Within HSE06 ΔSCF on r²SCAN+rVV10 geometries, a surface O atom (bonded to Si, and to Hf of the adsorbate; 0.3 Å below the adsorbate-free surface's top heavy atom) beside the adsorbed product of the step O-Hf(OMe)3* → O-HfH(OMe)2* + H2C=O (earlier: Hf(OMe)4 monomer binds at O-H and loses OMe as MeOH) on α-cristobalite SiO2(101) with 4.9 single silanols per nm² (coverage 0.61 per nm²) (remark: its lab check passed, but had no case like this; the product may have lower forms) is found to have a core-level O 1s binding energy (from the vacuum level of the adsorbate-free surface, calibrated to one measured line) of 537.14 eV and a core-level O 1s binding-energy shift (relative to the substrate's own line) of -0.81 eV.